First-principles data

| Crystal | Symmetry | Case | Theory | Remark | Computed HOMO-LUMO energy gap ΔEHL [eV] |
|---|---|---|---|---|---|
| ISbZn | C2/c | In atom occupying a Zn lattice site, 1 out of 10 | MS-B86bl | - | 0.000 |
| Al4GaInP6 | P3m1 | Zn atom occupying an In lattice site, 1 out of 4 | HSE06 | - | 0.000 |
| AuBiSe3Sr | P2_1/m | - | HSE06 | - | 0.000 |
| ordered In0.75Al0.25As0.5Sb0.5 | P3m1 | - | PBEsol | - | 0.000 |
| bismuth oxytelluride | I4/mmm | - | r²SCAN | - | 0.133 |
| GeSb4Se4 | P-3m1 | Al atom occupying a Ge lattice site, 1 out of 4 | optB88-vdW | - | 0.000 |
| CuHg2InS4 | Pmn21 | - | r²SCAN+SOC | - | 0.000 |
| As5GaIn5N | P1 | Cd atom occupying an In lattice site (site 5 of 5), 1 out of 10 | HSE06 | - | 0.000 |
| ordered Sn0.0625Ge0.875Si0.0625 | R3m | neutral Cu in an interstitial position, calculated in a cell of 48 atoms | PBEsol | - | 0.000 |
| In5NP4 | I-4 | - | LDA | - | 0.000 |
| AsGa4N3 | Pm | neutral missing Ga atom (site 2 of 4), calculated in a cell of 32 atoms | vdW-DF3-opt1 | - | 0.000 |
| BiHInRb | R3m | neutral missing H atom, calculated in a cell of 32 atoms | LDA | doubtful: the moment doesn't fit the electron count, so bands are partly filled on this k-mesh | 0.000 |